DFT results

GGA-PBE predicts that monoclinic W₅Hf₂N₇ (space group C2/m) (at the lattice parameters of Hf₂Nb₅N₇) has a mean nearest-neighbour distance of 2.199 Å and an average of the 6 shortest interatomic distances from the W site of 2.236 Å.
GGA-PBEsol predicts that a sheet of C (remark: doubtful) has a work function φ of 4.31 eV.
GFN1-xTB (tight binding) gives orthorhombic SnGe (space group F222) (under biaxial strain of -3.6% in the (100) plane) a mean atomic volume of 19.4 Å³/atom.
GGA-PBEsol gives monoclinic Nb₂YLaO₈ (space group P2) (under biaxial strain of -0.75% in the (100) plane) a mean atomic volume of 12.6 Å³/atom.